Simulation summary

crystal & system & functional & remark & yttrium segregation energy with respect to the slab center (negative values favor segregation) [eV per Y] \\
\hline
slab model of the monoclinic HfO$_2$ (001) surface (P21/c, free-standing, 6 cation layers) & 1 Y_Hf and 1 H_i in a bare 2×1 cell of 53 Å², dopants in the first cation layer & LDA on r2SCAN+rVV10 geometries & the same calculation in r2SCAN+rVV10 missed its lab check & -1.876 \\